Na₃BF₄I₂ (space group P4̄2₁m) by GGA-PBE → net magnetization 0.0 Bohr magnetons per atom